DFT results

| Formula | Symmetry | System | Method | Remark | Result |
|---|---|---|---|---|---|
| free-standing HfO₂ slab (parent phase: polar orthorhombic Pca21, orientation: (111), cation layers: 5) | - | polar c axis, 1×2 supercell, 1 OH⁻ adsorbed on the positive surface and as many H⁺ on the negative surface per 90 Å² cell | r2SCAN+rVV10 | not checked against measurements; sensitive to the arrangement of H; the k-mesh can miss a band edge | ionisation potential at the positive polar surface 5.80 eV; ionization energy of the negative polar surface 6.71 eV; EA (positive polar face) 2.05 eV; electron affinity (negative polarization face) 2.96 eV; calculated bandgap energy (counting any surface states) 3.75 eV |
| initially bare wurtzite ZnO(10-10), after adsorbing 4.5 HBr per nm² | - | 1.34 nm² cell | r2SCAN+rVV10 | - | n_bb,broken per simulation cell 0.0 |
| aqueous oxidation of the Si-Si bond of SiH3-SiH3 (a cluster model of silicon) by H2O2 | - | reactants plus 3 explicit H2O, etchant conc. 1 M, multistep oxidative route | B3LYP-D4/C-PCM | this method missed its lab check | free energy difference at 25 °C between the two points that fix the ωB97M-V barrier (upper minus lower) 131.9 kJ/mol |
| Al(CH3)3 adsorbed on Al-terminated θ-CuAl2(001) | - | - | optB88-vdW//rev-vdW-DF2 | the same calculation in rev-vdW-DF2 missed its lab check | adsorption energy ΔE_ads (exothermic negative) -1.03 eV; formation energy w.r.t. Al(s) + CH₄(g) + H₂(g) 0.79 eV |
| reactant complex for gas-phase oxidative addition of NH₃ to CuCl to give CuH(NH₂)Cl | - | spin-zero state | ωB97X-D3(BJ) | - | entropy relative to the separated reactants at 298 K and 1 bar -136.4 J/(mol K); net Hirshfeld charge on the first reactant moiety -0.22 e |
| bare Ir(111) surface | - | reaction Ta(NMe2)5 → Ta(NMe2)4* + NMe2* (dissociative adsorption), lateral cell area of 1.02 nm² | r2SCAN+rVV10 | not checked against measurements | reactant adsorption energy (negative if bound) -2.15 eV; reaction energy relative to the separated reactants -2.89 eV; E_rxn at the most stable site found (product vs. separated reactants) -3.23 eV |
| gaseous Zr(NMe2)(OH)2⁺ | - | cation of: (dimethylamido)dihydroxozirconium | ωB97M-V//ωB97X-D3(BJ) | - | spin degeneracy of the electronic ground state 1 |
| N2O adsorbed on bare CoSi2(111), ending in a Si-Co-Si trilayer | - | coverage 0.91 per nm², intact | rev-vdW-DF2 | at best metastable, as a reacted form is lower in r2SCAN+rVV10 | min. d(N–Co), adsorbate N to surface Co 1.89 Å |
| surface reaction Al(N(CH₃)₂)2Br(ads) → Al(N(CH₃)₂)Br(ads) + N(CH₃)₂(ads) on γ-TiAl(110) with Al termination | - | - | RPBE//rev-vdW-DF2 | - | E_TS − E_IS, with the adsorbed reactant as initial state 0.78 eV; transition-state energy referenced to the vapour-phase reactant -0.62 eV |
| free pair of neutral nitrogen and krypton atoms | - | collision: head-on, energy: CM frame, electronic state: lowest found | scalar-relativistic ωB97M-V | not checked against measurements | distance of closest approach r_0 at E = 1 eV 2.234 Å; distance of closest approach r_0 at E = 3 eV 1.747 Å; distance of closest approach r_0 at E = 10 eV 1.324 Å; distance of closest approach r_0 at E = 30 eV 1.084 Å; distance of closest approach r_0 at E = 100 eV 0.842 Å; distance of closest approach r_0 at E = 300 eV 0.616 Å |
| GeSi3 | P-4m2 | Li on Ge's site, an ordered alloy | DFT (r2SCAN) | the spin is unsure; this charge state isn't settled | μ_Li in the PAW sphere at defect charge state q = 0 0.04 Bohr magnetons |
| low-density a-InGaZnO₄ (ρ = 5.24 g/cm³) | - | Ga atom (neighbours O at 1.83, 1.83 and 1.88 Å; H at 1.59 Å; nearest metal Zn at 3.06 Å; 1.59 Å from the defect) at an O vacancy holding two H (charge 0; as two H on metals; the missing O was bonded to 2 Ga and 2 Zn; nearest metals Ga at 1.8 Å, Zn at 2.1 Å, Ga at 2.7 Å, Zn at 2.7 Å and Zn at 3.6 Å) | DFT (r2SCAN) | such values missed their lab check; a learned potential made the glass; includes a lasting rearrangement of the glass | ⁷¹Ga NMR quadrupolar coupling parameter C_Q 17.2 MHz; η_Q 0.79 |
| amorphous Ga₂O₃ (a-Ga₂O₃) | - | Ga atom (bonded to 6 O; 3.98 Å from the defect) at interstitial H (charge +1; as a hydroxyl; nearest metals Ga at 2.4 Å, Ga at 2.5 Å, Ga at 2.7 Å, Ga at 3.1 Å and Ga at 3.3 Å) | HSE06 on r2SCAN geometries | such values missed their lab check; a learned potential made the glass; includes a lasting rearrangement of the glass | ⁷¹Ga NMR quadrupolar coupling parameter C_Q -11.6 MHz |
| amorphous oxide with a metal composition of In:Ga:Zn = 1:2:1 | - | Ga atom (bonded to 4 O; 3.18 Å from the defect) at interstitial H (charge -1; as a hydroxyl; nearest metals Zn at 2.5 Å, Zn at 2.5 Å, Zn at 2.5 Å, Ga at 3.2 Å and Ga at 3.2 Å) | HSE06 on r2SCAN geometries | such values missed their lab check; a learned potential made the glass; metals trap two of the electrons, and in HSE06 such forms are almost never as stable as charge +1; includes a lasting rearrangement of the glass | ⁷¹Ga NMR quadrupolar coupling parameter C_Q 15.0 MHz |
| LaPd₃S₄ (lanthanum palladium sulfide) | Pm3̄n | r²SCAN geometry | LAK | - | v_F (Fermi-surface average) 3.47 ×10⁵ m/s |
| α-cristobalite SiO2(101) with 4.9 Si-CH3 per nm² | - | O atom (bonded to C and Si of the surface) of reacted atomic O (turned into CH3O (with CH3 from the slab, on Si)), coverage 0.61 per nm² | PBEsol ΔSCF on r2SCAN+rVV10 geometries | not checked against measurements; other products may be lower | E_B(O 1s) − E_B(O 1s of O bonded to 2 H in gas-phase H₂O) -2.56 eV |
| cubic O₃Y₂ | - | point defect Cu(Y), lowest-energy configuration for each charge state | hybrid DFT (HSE06) | the supercell may bias an open shell's anisotropy; not checked against measurements | (-1/-2) charge transition level above the VBM at -1.5% hydrostatic volume change 3.641 eV; (-1/-2) charge transition level above the VBM at +1.5% hydrostatic volume change 3.406 eV; charge transition level ε(-1/-2) relative to the VBM at -2% biaxial strain in the (001) plane, most favorable defect orientation 3.606 eV; charge transition level ε(-1/-2) relative to the VBM at +2% biaxial strain in the (001) plane, most favorable defect orientation 3.269 eV; thermodynamic transition level (-1/-2) relative to the valence band maximum, uniaxial stress along [110] giving -1% strain, energetically preferred orientation 3.560 eV; thermodynamic transition level (-1/-2) relative to the valence band maximum, uniaxial stress along [110] giving +1% strain, energetically preferred orientation 3.504 eV |
| germanium (100) surface in the 2×1 reconstruction with one hydrogen atom at each end of every dimer | - | etch step (*Ge)2GeF2 + HF(g) → (*Ge)GeF3 + *GeH (HF breaking the Ge-Ge back bond; once the site has reacted with 1 HF), 1.28 nm² slab model | transition-state theory on rev-vdW-DF2//r2SCAN+rVV10 | r2SCAN+rVV10 missed its lab check on barriers | log10(r/s⁻¹) for barrier crossing per vacant site from the gas at 1 Torr and 25 °C -18.1; log10(r/s⁻¹) for barrier crossing per vacant site from the gas at 1 Torr and 250 °C -9.0; log10(r/s⁻¹) for barrier crossing per vacant site from the gas at 1 Torr and 600 °C -4.0; log base 10 of the per-second reaction rate constant of the adsorbed species at 25 °C -15.3; log base 10 of the per-second reaction rate constant of the adsorbed species at 250 °C -3.3; log base 10 of the per-second reaction rate constant of the adsorbed species at 600 °C 3.2 |
| gas-phase negative ion formation via e⁻ + CF₂ClBr → CF₂Cl⁻ + Br | - | - | B2GP-PLYP-D3(BJ)//ωB97X-D3(BJ) | not checked against measurements | 0 K thermochemical limit for the reaction 0.71 eV |
| In-Zn-O in the amorphous phase (In:Zn at. ratio 1:1) | - | In atom (bonded to 4 O at 2.02 to 2.16 Å), no defects, quench #2 | LAK on r2SCAN geometries | such values missed their lab check, which had only other elements; a learned potential made the glass | quadrupole coupling constant C_Q of ¹¹⁵In 279 MHz |
| the reaction N(CH3)2* + NH3* → HN(CH3)2* + NH2* on N-terminated ε-TaN(10-11) | - | - | harmonic transition-state theory on optB88-vdW//rev-vdW-DF2 | the same calculation in rev-vdW-DF2 missed its lab check on barriers | log10 of the forward rate constant in s⁻¹ at 200 °C, per site at unit coverages 1.2; log10 of the forward rate constant in s⁻¹ at 300 °C, per site at unit coverages 3.1; log10 of the forward rate constant in s⁻¹ at 400 °C, per site at unit coverages 4.4; log10(k_rev/s⁻¹) at 300 °C, per site at unit coverages 1.0 |
| Li5Ni3N3 | P-62m | - | DFT (PBEsol) | - | unit cell dimension a 6.4488 Å; lattice constant c 3.4331 Å |
| a-Si₃N₄ with 4.3 NH₂/nm² and 4.3 NH/nm² | - | reaction N-H* + PH3 → N-PH2* + H2, slab cell with a surface area of 1.16 nm² | HSE06-D3(BJ)//r2SCAN+rVV10 | r2SCAN+rVV10 missed its lab check on barriers; its edge-sharing tetrahedra may be unusually reactive; one patch of a glass that a learned potential made; the slab has a lower form | transition-state energy relative to the adsorbed state 2.38 eV; transition-state energy referenced to the reactants at infinite separation 1.95 eV |
| aqueous Zr(OH)₃-OZr(OH)₃ + HF reaction (Zr–O cleavage, ZrO₂ cluster model) | - | 3 additional explicit water molecules, 1 M etchant, pathway in which the metal first binds the incoming group | LC-ωPBE-D3(BJ)/SMD//B3LYP-D4 | this method missed its lab check; the metal has fewer neighbors than in many solids, so may react far more easily than its film; the metal may hold too few waters; ωB97M-V's barriers on metals are below measured ones; forms with a further bridge, which can be much lower, were left out | Δ‡G at 25 °C (greatest increase from the reactants or any preceding local minimum) 54.1 kJ/mol; log₁₀(k_TST/s⁻¹) per bond (25 °C, [etchant] = 1 M) 3.3 |
| tin incorporated on the aluminum sublattice at the Σ5 (310) symmetric tilt grain boundary about [001] in CsCl-type NiAl | - | 3.86 solutes per nm² of boundary | PBEsol + Landauer transport | the same calculation in r2SCAN missed its lab check on pure metals' clean boundaries; may not be converged | excess specific resistance relative to the clean boundary 0.117 fΩ m²; area-specific resistance 0.673 fΩ m²; ⟨R⟩, average electron reflection probability 40.4 %; Landauer conductance divided by cross-sectional area 0.6000 ×10¹⁵ S/m² |
| gaseous SiCl2(OtBu) | - | name: (tert-butoxo)dichlorosilicon | binary-encounter-Bethe (BEB) theory on Hartree-Fock orbitals with an ωB97M-V threshold | not checked against measurements | total electron-impact ionization cross section at 10 eV 0.226 Å²; total electron-impact ionization cross section at 12 eV 0.463 Å²; total electron-impact ionization cross section at 15 eV 1.83 Å²; total electron-impact ionization cross section at 20 eV 6.19 Å²; total electron-impact ionization cross section at 30 eV 12.8 Å²; total electron-impact ionization cross section at 50 eV 18.6 Å² |
| Ru(0001)-p(2×2)-O (θ = 1/4, hcp sites) | - | surface Ru atom (bonded to H and 9 Ru; 1.2 Å below the adsorbate-free surface's top heavy atom; one of 2 alike) beside intact adsorbed SiMe2(NMe2)2, 0.99 nm⁻² coverage | r2SCAN on r2SCAN+rVV10 geometries | - | Bader charge on Ru in the ground state 0.00 e; final-state partial charge on Ru from Bader analysis, including the charge of the core hole -0.28 e |
| bare Mo(110) | - | reaction Ru(tmm)(CO)3 → C7H5O3Ru* + H* (by C-H scission; Ru(tmm)(CO)3 = tricarbonyl(trimethylenemethane)ruthenium) at a full inhibitor layer of butylphosphonic acid (bound by BuPO3H2 → PC4H10O3* + ½ H2; 5.9 per nm²), less one molecule per cell,, 1.54 nm² cell | optB88-vdW//r2SCAN+rVV10 | not checked against measurements; from a constrained structure, not a true saddle; the inhibitors move aside, over an unknown barrier; the reference layer relaxed to a lower form | transition-state energy referenced to the reactants at infinite separation 5.35 eV; transition-state energy relative to the adsorbed state 5.89 eV; ΔE_TS, inhibited minus uninhibited surface, each at its best site 9.63 eV |
| CH2 adsorbed on hydroxylated monoclinic ZrO2(-111), with 4.5 bridging OH per nm² | - | coverage 0.75 per nm², intact | r2SCAN+rVV10 | - | surface distortion energy 0.75 eV; adsorbate distortion energy 0.26 eV; interaction energy of the deformed adsorbate and surface -3.53 eV; E_c^nl contribution to E_ads -0.12 eV; ΔE_ZPE on adsorption 0.26 eV; highest harmonic ν̃ of the adsorbate 3099 cm⁻¹ |
| Ta | Im3̄m | point defect Re(Ta) | DFT (PBEsol) | this method missed its lab check | one third of the trace of the isotropic elastic dipole tensor, Tr(P)/3 (positive if the defect expands the lattice) -5.1 eV |
| C | Fd3̄m | point defect Moᵢ, charge-neutral | hybrid DFT (HSE06) | from a small supercell, whose images affect the defect strongly | distance between Mo and its nearest C neighbour 1.73 Å; Mo–C stretching force constant for the nearest C atom 46.2 eV/Å²; Mo–C distance (2nd to 4th nearest C atoms) 1.82 Å; radial force constant k_r between Mo and each of the 2nd to 4th closest neighbouring C atoms 36.3 eV/Å²; Mo–C distance (5th nearest C atom) 1.97 Å; Mo–C stretching force constant for the 5th nearest C atom 20.8 eV/Å² |
| adlayer of CoCp on Co/Si-terminated CoSi(100) | - | lateral cell area: 1.56 nm² | rev-vdW-DF2 | not checked against measurements | adsorbate formation energy averaged over the layer, 0.6 nm⁻², with chemical potentials set by Co(s), CH₄(g) and H₂(g) 4.27 eV; adsorbate formation energy averaged over the layer, 1.9 nm⁻², with chemical potentials set by Co(s), CH₄(g) and H₂(g) 4.29 eV; adsorbate formation energy averaged over the layer, 2.6 nm⁻², with chemical potentials set by Co(s), CH₄(g) and H₂(g) 4.30 eV; adsorbate formation energy averaged over the layer, 3.2 nm⁻², with chemical potentials set by Co(s), CH₄(g) and H₂(g) 4.69 eV; adsorbate formation energy averaged over the layer, 3.8 nm⁻², with chemical potentials set by Co(s), CH₄(g) and H₂(g) 4.95 eV |